Computed values

Q: What does r2SCAN meta-GGA give for molybdenum-doped Ga₂O₃ in the α (R-3c) phase (Mo on 6.25% of Ga sites, 2.6×10²¹ Mo atoms per cm³) (periodic array of neutral dopants, at the undoped r2SCAN lattice, no spin-orbit coupling) (remark: not checked against measurements)?
A: The centroid of the minority-spin Mo d resonance in the conduction band, measured from the valence band maximum is 5.70 eV, the E_min − E_VBM of the minority-spin Mo d level in the conduction band is 5.47 eV, the top of the minority-spin Mo d level in the conduction band above the valence band edge is 6.00 eV, the occupation of the minority-spin Mo d state in the CB is 0.0 % and the on-site Mo contribution to the minority-channel Mo d state in the conduction band is 76 %.